Computed values

BaCaTi2O6 [P4/mmm] was studied in DFT (PBE) (remark: doubtful), where its hole mass (harmonic mean over directions) equals 1.230 m_e.

Within hybrid DFT (HSE06), HfVO4 [P2_1] (NSP calculation) (remark: doubtful: the k-points may have missed a band edge, or a crossing of bands) is found to have a calculated smallest direct gap of 0.477 eV.

MnCoPd6 [P4/mmm] was studied in MACE-MPA-0 (machine-learned potential) (remark: without LO-TO splitting), where its top optical phonon equals 201 cm⁻¹.

Zn4SnSiO8 [I-4] (-0.5% biaxial strain in the (110) plane) was studied in DFT (PBEsol) (remark: without LO-TO splitting), where its top optical phonon equals 851 cm⁻¹.